{"formula": "NbWRuCo5", "sg": "Pmm2", "case": "neutral Co vacancy (site 2 of 5), 32-atom cell", "xc": "SOGGA11", "density of states within about 0.4 eV of the Fermi energy [states/eV per atom]": 1.031}
{"formula": "CaMg4Ir", "sg": "Pmma", "case": "Co substituting for Ir, 1 in 4", "xc": "r2SCAN+rVV10", "density of states within about 0.4 eV of the Fermi energy [states/eV per atom]": 0.526}
{"formula": "Nb2Ru3Y", "sg": "P4/mmm", "xc": "r²SCAN", "density of states within about 0.4 eV of the Fermi energy [states/eV per atom]": 0.746}
{"formula": "MoSi2-type Ti2Pd", "sg": "I4/mmm", "case": "Na substituting for Ti, 1 in 18", "xc": "BEEF-vdW", "density of states within about 0.4 eV of the Fermi energy [states/eV per atom]": 0.943}
{"formula": "Pt12AuSb3", "sg": "P4/mmm", "xc": "GGA-PBEsol", "density of states within about 0.4 eV of the Fermi energy [states/eV per atom]": 0.575}
{"formula": "ordered Hf0.25Zr0.75SeTe", "sg": "Cm", "case": "Sb(Te) (site 4 of 4), 25% Sb", "xc": "HSE06+D3(BJ)", "density of states within about 0.4 eV of the Fermi energy [states/eV per atom]": 0.211}
{"formula": "Y4CuSn8", "sg": "Pmm2", "xc": "r2SCAN+D3(BJ)", "remark": "doubtful", "density of states within about 0.4 eV of the Fermi energy [states/eV per atom]": 0.344}
{"formula": "Bi2CuPd9", "sg": "P4/mmm", "xc": "TM", "density of states within about 0.4 eV of the Fermi energy [states/eV per atom]": 0.665}
{"formula": "CsS2Sm", "sg": "P63/mmc", "case": "Se(S), 25% Se", "xc": "DFT-LDA", "density of states within about 0.4 eV of the Fermi energy [states/eV per atom]": 1.252, "electron spin polarization in an energy window around E_F [%]": 79.32, "net magnetic moment of the simulation cell (spin only) [Bohr magnetons]": 10.01, "maximum spin magnetic moment on a single atom [Bohr magnetons]": 5.628}
{"formula": "AgPt3", "sg": "C2/m", "case": "neutral Ag(Pt) (next to 3 Ag and 9 Pt), 36-atom cell", "xc": "GGA-PBEsol", "remark": "doubtful: it relaxed to a cell whose proportions differ from the given one's by over 8%", "density of states within about 0.4 eV of the Fermi energy [states/eV per atom]": 1.056}
{"formula": "Mg5Pd", "sg": "P31m", "case": "Pt substituting for Pd, 1 in 12", "xc": "GGA-PBEsol", "density of states within about 0.4 eV of the Fermi energy [states/eV per atom]": 0.384}
{"formula": "AlGa8Ni6", "sg": "R-3", "case": "Zn(Ga) (6-fold site), 1 in 16", "xc": "r²SCAN", "density of states within about 0.4 eV of the Fermi energy [states/eV per atom]": 0.277}
{"formula": "Mg6LaSc", "sg": "P4/mmm", "case": "neutral Mg vacancy (next to 2 La, 10 Mg and 2 Sc), 32-atom cell", "xc": "r2SCAN+D3(BJ)", "density of states within about 0.4 eV of the Fermi energy [states/eV per atom]": 0.567}
{"formula": "La2Pt3GaSi4", "sg": "C222", "case": "Sr substituting for La, 1 in 6", "xc": "GGA-PBEsol", "density of states within about 0.4 eV of the Fermi energy [states/eV per atom]": 0.343}
{"formula": "AuInPd2", "sg": "P4/mmm", "case": "neutral V(Au), 32-atom cell", "xc": "r²SCAN", "density of states within about 0.4 eV of the Fermi energy [states/eV per atom]": 0.241}
{"formula": "BCo3FeY", "sg": "P6/mmm", "case": "Al(B), 1 in 6", "xc": "optB88-vdW", "density of states within about 0.4 eV of the Fermi energy [states/eV per atom]": 0.968, "electron spin polarization in an energy window around E_F [%]": -31.25, "net magnetic moment of the simulation cell (spin only) [Bohr magnetons]": 25.76, "maximum spin magnetic moment on a single atom [Bohr magnetons]": 2.531}